Calculated properties

- MnCsBr3 [P6_3/mmc]: DFT-r2SCAN (remark: not the ground state) formation enthalpy -1.74 eV atom⁻¹
- Bi2Mg2KRb [P4mm], Cs incorporated on the K sublattice, sublattice concentration 1/4: RS-DDH calculated largest E_g near the Fermi energy 0.939 eV, calculated highest occupied to lowest unoccupied eigenvalue gap 0.939 eV
- PdSrSi [P2_13], (001) face, 6.5 Å slab: DFT (LDA) calculated energy gap 0.00 eV
- Ni2PtFe [I4/mmm], (100) face, 7.3 Å slab: DFT-HSE06 calculated energy gap 0.00 eV